DFT results

## (111)-oriented CoSi2 with a bare surface ending in the atomic planes Si, Co, Si, S atom (bonded to 2 Si and Co of the surface) of reacted COS (split into CO (on Co) and S (on Co and Si)), surface coverage 0.91 nm⁻²
RPBE ΔSCF on r2SCAN+rVV10 geometries results
remark: not checked against measurements; other products may be lower
S 2p3/2 BE shift (after adding the work function of the surface without adsorbates, reference: S attached to C in COS vapor): -4.20 eV

## bare m-HfO2(-111) surface, S atom (bonded to H and C, and to Hf of the surface; donating an H bond to O) of intact adsorbed EtSH, surface coverage 0.76 nm⁻²
HSE06 ΔSCF on r2SCAN+rVV10 geometries results
remark: not checked against measurements; at best metastable, as a reacted form is lower
S 2p3/2 core-level shift relative to S bonded to H and C in gas-phase ethanethiol: -0.74 eV

## (2×2)-O/Ru(0001) (0.25 ML, hcp hollow), S atom (in C6H5S; bonded to C, and to 2 Ru of the surface) of reacted PhSH (split into C6H5S (on O and Ru) and H (on Ru)), surface coverage 0.99 nm⁻²
RPBE ΔSCF on r2SCAN+rVV10 geometries results
remark: not checked against measurements; other products may be lower
core-level S 2p3/2 binding-energy shift (relative to S bonded to H and C in gaseous PhSH, after adding the adsorbate-free surface's work function): -2.10 eV

## p(2×1)-O/Mo(110) (0.5 ML, threefold hollow), S atom (in SH; bonded to H, and to 3 Mo of the surface) of reacted H2S (split into SH (on Mo) and H (on Mo)), surface coverage 0.89 nm⁻²
PBEsol ΔSCF on r2SCAN+rVV10 geometries results
remark: not checked against measurements; other products may be lower
XPS chemical shift of S 2p3/2 vs. S bonded to 2 H in H2S(g) (adsorbate-free surface work function added): -2.83 eV

## amorphous SiO2 surface at a coverage of 4.1 OH per nm², S atom (in C2H5S; bonded to C, and to Si of the surface) of the adsorbed product of the step OH* + EtSH → SEt* + H2O, surface coverage 0.69 nm⁻²
HSE06 ΔSCF on r2SCAN+rVV10 geometries results
remark: not checked against measurements; one small patch, and a learned potential made the glass; the surface is metastable, as it has a lower form; the product may have lower forms
S 2p3/2 core-level shift relative to S bonded to H and C in gas-phase ethanethiol: -0.79 eV

## clean RuAl(110) surface, S atom (bonded to 2 O, and to 2 Ru of the surface) of intact adsorbed SO2, surface coverage 1.00 nm⁻²
r2SCAN ΔSCF on r2SCAN+rVV10 geometries results
remark: not checked against measurements
XPS chemical shift of S 2p3/2 vs. S bonded to 2 O in SO2(g) (adsorbate-free surface work function added): -5.06 eV
initial-state S 2p3/2 binding energy shift (vs. S bound to 2 O in gaseous SO2, work function of the adsorbate-free surface added): -0.66 eV
core-hole relaxation component of the sulfur 2p3/2 binding energy shift relative to S bonded to 2 O in an isolated SO2 molecule, vacuum-aligned by adding the work function of the adsorbate-free slab: -4.40 eV

## bare NiSi (010) substrate (Pnma axes, b < a, c), S atom (bonded to C, and to Si and Ni of the surface) of intact adsorbed COS, surface coverage 0.89 nm⁻²
PBEsol ΔSCF on r2SCAN+rVV10 geometries results
remark: not checked against measurements; the thin slab distorts; the surface is metastable, as it has a lower form
S 2p3/2 BE shift (after adding the work function of the surface without adsorbates, reference: S attached to C in COS vapor): -3.55 eV

## bare Ir(111), S atom (bonded to H and C, and to Ir of the surface) of intact adsorbed MeSH, coverage 0.98 per nm²
PBEsol ΔSCF on r2SCAN+rVV10 geometries results
remark: not checked against measurements
core-level S 2p3/2 binding-energy shift (relative to S bonded to H and C in gaseous MeSH, after adding the adsorbate-free surface's work function): -0.19 eV

## amorphous Al2O3 surface at a coverage of 7.2 OH per nm², S atom (bonded to O and Al of the surface; accepting an H bond from O) of reacted atomic S (turned into HOS (with OH from the slab, on Al)), surface coverage 0.90 nm⁻²
r2SCAN ΔSCF on r2SCAN+rVV10 geometries results
remark: not checked against measurements; one small patch, and a learned potential made the glass; the surface is metastable, as it has a lower form; other products may be lower; less sure, as electrons probably drifted into a level that the hole pulls down
S 2p3/2 core-level shift with respect to S bound to 2 H atoms in gaseous H2S: -1.82 eV
final-state effect on the S 2p3/2 core-electron binding energy shift from S bonded to 2 H in gaseous H2S: -1.87 eV

## bare C54-TiSi2(001), S atom (in F3S; bonded to 3 F, and to Si of the surface) of reacted SF6 (split into F3S (on Si) and 3 × F (on Ti)), coverage 0.64 per nm²
RPBE ΔSCF on r2SCAN+rVV10 geometries results
remark: not checked against measurements; the thin slab distorts; the surface is metastable, as it has a lower form; other products may be lower
XPS chemical shift of S 2p3/2 vs. S bonded to 6 F in SF6(g) (adsorbate-free surface work function added): -9.53 eV

## H-terminated Si(100)-(2×1) (one H per dimer atom), S atom (in COS; bonded to C, and to Si of the surface) of reacted COS (inserted into a surface Si-Si bond), surface coverage 0.85 nm⁻²
HSE06 ΔSCF on r2SCAN+rVV10 geometries results
remark: not checked against measurements; other products may be lower
chemical shift ΔE_b of the sulfur 2p3/2 binding energy relative to sulfur bonded to carbon in COS vapour: -3.89 eV

## clean NiAl(110) surface, S atom (in OS; bonded to O, and to Ni and Al of the surface) of reacted SOCl2 (split into OS (on Al and Ni) and 2 × Cl (on Al and Ni)), surface coverage 1.08 nm⁻²
RPBE ΔSCF on r2SCAN+rVV10 geometries results
remark: not checked against measurements; other products may be lower
S 2p3/2 binding energy shift vs. gaseous SOCl2 (reference S bonded to O and 2 Cl) after adding the work function of the surface without the adsorbate: -6.84 eV

## hydroxylated anatase TiO2(001) surface (4.7 terminal OH/nm²), S atom (in C2H5S; bonded to C, and to Ti of the surface; accepting an H bond from O) of the adsorbed product of the step OH* + EtSH → SEt* + H2O, surface coverage 0.78 nm⁻²
PBEsol ΔSCF on r2SCAN+rVV10 geometries results
remark: not checked against measurements; the real surface's full reconstruction is left out; the product may have lower forms
S 2p3/2 core-level shift relative to S bonded to H and C in gas-phase ethanethiol: -2.08 eV

## clean (111) surface of copper, S atom (bonded to H and C, and to Cu of the surface) of intact adsorbed MeSH, surface coverage 1.14 nm⁻²
PBEsol ΔSCF on r2SCAN+rVV10 geometries results
remark: not checked against measurements
core-level S 2p3/2 binding-energy shift (relative to S bonded to H and C in gaseous MeSH, after adding the adsorbate-free surface's work function): -0.88 eV

## clean (111) surface of rhodium, S atom (in C4H9S; bonded to C, and to 3 Rh of the surface) of reacted BuSH (split into C4H9S (on Rh) and H (on Rh)), surface coverage 1.01 nm⁻²
PBEsol ΔSCF on r2SCAN+rVV10 geometries results
remark: not checked against measurements; other products may be lower
core-level S 2p3/2 binding-energy shift (relative to S bonded to H and C in gaseous BuSH, after adding the adsorbate-free surface's work function): -0.84 eV

## clean (0001) surface of cobalt, S atom (in F4S; bonded to 4 F) of reacted SF6 (split into F4S (on Co) and 2 × F (on Co)), surface coverage 1.19 nm⁻²
r2SCAN ΔSCF on r2SCAN+rVV10 geometries results
remark: not checked against measurements; other products may be lower
XPS chemical shift of S 2p3/2 vs. S bonded to 6 F in SF6(g) (adsorbate-free surface work function added): -7.01 eV
initial-state S 2p3/2 binding energy shift (vs. S bound to 6 F in gaseous SF6, work function of the adsorbate-free surface added): -2.61 eV
core-hole relaxation component of the sulfur 2p3/2 binding energy shift relative to S bonded to 6 F in an isolated SF6 molecule, vacuum-aligned by adding the work function of the adsorbate-free slab: -4.40 eV

## dimerized (100) surface of Si0.5Ge0.5 with (2×1) periodicity and one hydrogen atom adsorbed on each dimer atom, S atom (in F4S, which has no bond to the surface; bonded to 4 F) of reacted SF6 (split into F4S (with no bond to the surface) and 2 × F (on Si)), surface coverage 0.82 nm⁻²
HSE06 ΔSCF on r2SCAN+rVV10 geometries results
remark: not checked against measurements; one random arrangement of the alloy; other products may be lower; less sure, as electrons probably drifted into a level that the hole pulls down; a charge-transfer final state, so the main line may lie higher
S 2p3/2 core-level shift with respect to S bound to 6 F atoms in gaseous SF6: -5.99 eV

## hydroxylated w-ZnO(0001) with a bridging OH coverage of 5.6 nm⁻², S atom (in CH3O3S; bonded to 3 O and C) of the adsorbed product of the step OH* + MeSO3H → O3SMe* + H2O, surface coverage 0.92 nm⁻²
HSE06 ΔSCF on r2SCAN+rVV10 geometries results
remark: not checked against measurements; the slab has an unscreened polarization field; the product may have lower forms
ΔE_B(S 2p3/2) relative to gas-phase MeSO3H (S bound to 3 O and C): -2.35 eV